- WMoTiC<sub>3</sub> (tungsten molybdenum titanium carbide) [P-6]: HISS calculated energy gap 0.00 eV
- TiF<sub>4</sub> (titanium fluoride) [Fdd2]: SevenNet-0 (machine-learned potential) atomic volume 13.8 Å³/atom
- Ti<sub>2</sub>VW intermetallic [Fm-3m]: PET-OMat-S (machine-learned potential) G<sub>VRH</sub> 23.18 GPa, Young's modulus E in the Hill approximation 65.87 GPa, elastic stiffness c11 165.7 GPa, elastic stiffness c12 125.0 GPa, elastic stiffness c44 25.27 GPa, Poisson's ratio from the Hill-averaged bulk and shear moduli 0.421
- Ba<sub>3</sub>Ti<sub>2</sub>O<sub>7</sub> (barium titanium oxide) [Fmm2], P = 2.5 GPa: r²SCAN lowest ω<sub>opt</sub>(Γ) (< 0 if imaginary) 79.63 cm-1, mean high-frequency relative permittivity 5.006, n<sub>avg</sub> (long-wavelength limit, mean over directions) 2.237
- Ba<sub>3</sub>ZnCdSb<sub>4</sub> (barium zinc cadmium antimonide) [Cm]: PET-OMat-S (machine-learned potential) K<sub>0</sub> 30 GPa
- Y<sub>2</sub>In<sub>2</sub>S (yttrium indium sulfide) [R-3m], +2% biaxial strain parallel to (0001): GGA-PBEsol atomic volume 26.2 Å³/atom
- VSn intermetallic [P2<sub>1</sub>3]: WC electronic density of states near the Fermi level (within about 0.2 eV) 0.729 states/eV per atom
- MgCdZn2S4 [I-42m], -0.75% uniaxial strain along [110]: DD-PBE0 calculated energy gap 3.50 eV
- Br1 O1 Sr1 [C2/m]: rVV10 (remark: without LO-TO splitting) top zone-centre optical mode 775 cm-1
- HfMoSi (hafnium molybdenum silicide) [Fmmm]: PET-OMAD-S (machine-learned potential) ΔH<sub>f</sub> -0.56 eV per atom
- Pt<sub>9</sub>Al<sub>2</sub>Ga intermetallic [P-3m1]: HISS electronic density of states near the Fermi level (within about 0.4 eV) 0.440 states/eV per atom
- LaTiC (lanthanum titanium carbide) [Pmmn]: GGA-PBEsol electronic density of states near the Fermi level (within about 0.2 eV) 1.035 states/eV per atom, G<sub>VRH</sub> 32.12 GPa, Young's modulus E in the Hill approximation 80.21 GPa, ρ × λ (directional average) 13.81 10⁻¹⁶ Ω m², Poisson's ratio from the Hill-averaged bulk and shear moduli 0.249, v<sub>L</sub> (polycrystal) 4.176 km s⁻¹
- CuPt-type GaAs<sub>0.5</sub>Sb<sub>0.5</sub>, +3% biaxial strain parallel to (0001): HISS+SOC (remark: doubtful: the gap is so narrow that the bands may be crossed or inverted) calculated min. direct gap 0.083 eV [measured: unstrained GaAs0.5Sb0.5 (alloy, F-43m): band gap = 0.81 eV]
- Fr<sub>3</sub>CsPt<sub>2</sub>H<sub>4</sub> (francium cesium platinum hydride) [Amm2]: r²SCAN mass per unit volume 7.237 g/cm³, average nearest-neighbour interatomic distance 2.274 Å, a-axis length 6.371 Å, unit cell dimension b 6.373 Å, c lattice constant 13.52 Å, mean separation ⟨d⟩ between francium and its 5 closest neighbors 3.203 Å
- Mg<sub>2</sub>NiO<sub>3</sub> (magnesium nickel oxide) [Immm], -1% [100] uniaxial strain: r²SCAN magnetic moment per atom 0.00 μ_B/atom
- full-Heusler MnFe<sub>2</sub>Ge: HSE calculated energy gap 0.00 eV